Ge₂BiSbS₅ [#8] / LDA (remark: doubtful: it includes the strain energy of another functional's geometry) / energy of mixing from Ge2Bi2S5 and Ge2Sb2S5 in the Cm structure 1.937 meV/atom
ordered InP₀.₅Sb₀.₅(112̄0) [#166], film thickness 4.0 Å / PET-OMAD-S (machine-learned potential) / surface energy 0.5 J/m²
cubic BaSnO3 [Pm-3m] / PET-OMAD-S+D3(BJ) (machine-learned potential) / shear modulus (Hill average) 100.7 GPa / Young's modulus (Hill average) 249.1 GPa / elastic constant C11 299.1 GPa / elastic constant C12 87.49 GPa / elastic constant C44 97.39 GPa / Poisson's ratio (Hill average) 0.237 [observed: shear modulus = 99.9 GPa (cubic, ceramic, 298 K, about 95% dense), Young's modulus = 244 GPa (cubic, ceramic), Poisson's ratio = 0.22 (ceramic, 298 K, 95% dense, derived from measured E and G)]
CoCu [P-3m1], (10-10) surface, 6.5 Å film / PBE / work function 4.7 eV